Computed values

| formula | symmetry | case | method | calculated energy gap [eV] |
|---|---|---|---|---|
| WTiV2S8 | No. 25 | - | HSE06+D3(BJ) | 0.00 |
| Cs2TeCl4I2 | No. 139 | 4.5 GPa | LDA | 1.28 |
| GaIn4PAs4 | No. 44 | - | HISS | 1.06 |
| KRb2InCl6 | R-3 | - | TPSSh | 4.95 |